rev-vdW-DF2 gives CHC(CF3)O adsorbed on Cu(111) a closest C(ads)–Cu(surf) contact of 2.02 Å, a closest O(ads)–Cu(surf) contact of 1.97 Å, a d_C–H of the adsorbed species of 1.10 Å, a length of the longest C-C bond within the adsorbed species of 1.54 Å, a d_C–O of the adsorbed species of 1.28 Å and a d_C–F of the adsorbed species of 1.35 Å.